DFT results

[MACE-MPA-0 (machine-learned potential)] Sc3Fe4Ge2Si2 (Immm), neutral Sc-on-Ge antisite, 33-atom cell, from the pure elements (remark: not the ground state): formation energy = 2.2 eV
[DFT-LDA] orthorhombic Ba6Au3AsP2 (Immm) (remark: doubtful: it includes the strain energy of another functional's geometry): energy of mixing from Ba2AuP and Ba2AuAs in the Fm-3m structure = -0.386 meV/atom